First-principles data

crystal & case & method & remark & result \\
\hline
Fm-3m MgS(100) on Pbcn CaNb2O6(010) & - & r2SCAN+rVV10 & - & work of separation 1.30 J/m²; shortest distance across 1.98 Å; interface dipole -0.23 eV \\
La5Si3 on Si(111), with segregated Se & - & r2SCAN with HSE06 band edges & this method failed its lab check & electron barrier 0.39 eV; hole barrier 0.73 eV \\
rhombohedral KPrTe2 (10-14)/tetragonal InGaAs2 (112) [zincblende (110)] heterointerface & - & r2SCAN+rVV10 with HSE06 band edges & 4f levels left out & valence offset (film less substrate) -0.47 eV; conduction offset (film less substrate) 0.57 eV \\
Bi2Se3 on WS2 & - & r2SCAN+rVV10 with HSE06 band edges & this method failed a lab check: barrier for holes & hole barrier from the lower sheet into the upper 0.434 eV \\
interface between TiN (001) and rock salt-type TiC (110) & - & r2SCAN+rVV10 & - & spacing 2.14 Å \\
L12 NbIr3 (100) grown on zircon-type NbBO4 (110) & - & r2SCAN+rVV10 & - & shortest distance across 2.00 Å; interface dipole -0.34 eV \\
tetragonal ZnGeAs2 (100)/tetragonal MgSiAs2 (100) heterointerface, coincidence cell 3 & - & r2SCAN+rVV10 with HSE06 band edges & not checked against measurements & valence offset (film less substrate) 0.70 eV; conduction offset (film less substrate) -0.03 eV \\
cubic ZrMo2 (100) grown on tetragonal AgAuF4 (100) & - & r2SCAN+rVV10 & this method failed a lab check: work of separation & work of separation 6.93 J/m² \\
interface of In0.25Ga0.75As0.375P0.625 with Al0.0625Ga0.9375As0.125P0.875, pseudomorphic on GaP(110) & - & HSE06 + spin-orbit coupling & - & electron barrier from the first layer into the second 0.379 eV; hole barrier from the first layer into the second 0.428 eV; computed first layer's gap 1.281 eV; computed second layer's gap 2.088 eV \\
Mo0.5W0.5S2 on MoS2 & - & r2SCAN+rVV10 & - & binding energy 17.79 meV/Å²; spacing 3.40 Å; interface dipole -0.003 eV \\
a-ScTaO4 in contact with GaN & - & r2SCAN with hybrid band edges & a learned potential made the glass & hole barrier 1.013 eV \\
crystalline VWN2 on an a-Al2O3 substrate, with 7 interfacial O atoms per nm² & - & r2SCAN & a learned potential made the glass; this method failed its lab check & effective work function 5.986 eV \\
Fm-3m TmN(100) on Fm-3m Rb2TeCl6(100) & - & r2SCAN+rVV10 with HSE06 band edges & 4f levels left out & valence offset (film less substrate) 2.10 eV; conduction offset (film less substrate) -0.04 eV \\
ReSi–Si (110) interface & - & r2SCAN with HSE06 band edges & - & electron barrier 0.56 eV; hole barrier 0.56 eV \\
HfO2 (011) (Pbca) grown on β-Mo2N (101), which rearranged & - & r2SCAN+rVV10 & this method missed its lab check & static permittivity of the film's bulk crystal along the normal 19.6; electronic permittivity of the film's bulk crystal along the normal 4.79 \\
As in place of Si at the interface of Al(001) on Si(001) & 0.42×10¹⁴ per cm² & r2SCAN & an idealized interface; this method failed its lab check & shift of the electron barrier (doped less clean) -0.02 eV \\
interface between TiAl (101) and orthorhombic perovskite-type CaZrO3 (001) & - & r2SCAN+rVV10 & this method failed a lab check: a work of adhesion's change between two substrates & work of separation 1.80 J/m²; work of adhesion (at most twice the metal's surface energy) 1.80 J/m²; contact angle 97 degrees \\
K0.5Ag0.5TaO3/SrSnO3 on SrSnO3(001) & - & a dielectric-dependent hybrid + spin-orbit coupling & - & hole barrier from the first layer into the second 0.743 eV; computed first layer's gap 3.552 eV; computed second layer's gap 4.281 eV \\
interface between Pt (111) and fluorite-type ThO2 (111) & - & r2SCAN+rVV10 & - & spacing 2.35 Å \\
monoclinic LaNbO4 (010)/xenotime TbPO4 (110) heterointerface & - & r2SCAN+rVV10 with HSE06 band edges & 4f levels left out & valence offset (film less substrate) 0.10 eV; conduction offset (film less substrate) -2.54 eV \\
a-Er0.6Al0.4O1.09N0.27 in contact with GaN & - & dielectric-dependent PBE0 & a learned potential made the glass; 4f levels left out & computed insulator gap 4.607 eV \\
largely disordered Ba3Ir on an a-HfO2 substrate & - & r2SCAN & a learned potential made the glass & work function of the parted electrode 2.381 eV; unrelaxed work of separation 2.532 J/m² \\
a-In0.8Hf0.2O1.6 in contact with 4H-SiC & - & r2SCAN with hybrid band edges & a learned potential made the glass; this method failed a lab check: barrier for electrons & electron barrier -2.116 eV \\
InAs0.25Sb0.75/In0.625Ga0.375Sb on In0.25Al0.75Sb(001) & - & HSE06 + spin-orbit coupling & a layer has next to no gap & electron barrier from the first layer into the second 0.257 eV; hole barrier from the first layer into the second -0.080 eV; computed first layer's gap 0.001 eV; computed second layer's gap 0.177 eV \\